Within MACE-MPA-0 (machine-learned potential), orthorhombic Li₂FeO₂ [No. 71] (remark: doubtful: it relaxed to a cell whose proportions differ from the given one's by over 8%) is found to have a volume per atom of 10.9 A^3/atom.
Within PBEsol, rhombohedral Co₂PF [No. 166] (at p = 6 GPa) is found to have a length of lattice vector a of 2.638 Å, a length of lattice vector c of 19.41 Å, a crystal density of 7.149 g cm⁻³, an average nearest-neighbor distance ⟨dNN⟩ of 2.197 Å, a d_min(P–first shell) of 2.171 Å and a longest P–neighbour distance in the first coordination sphere of 2.171 Å.
Within PBE+D3, Li4PH [I41/a] is found to have a C13 of 19.75 GPa, a C33 of 82.48 GPa, a C44 of 24.57 GPa, a ν_VRH of 0.301, a longitudinal sound speed in the polycrystalline material of 6.705 km/s and a polycrystalline shear wave velocity of 3.579 km/s.
orthorhombic Li₂Cu₂NCl [No. 71] (biaxial ε∥ = +1.5%, (010) plane) was studied in r2SCAN, where its strain energy equals 1.348 meV per atom and its half-trace of the in-plane stress tensor (compression negative) equals 0.875 GPa.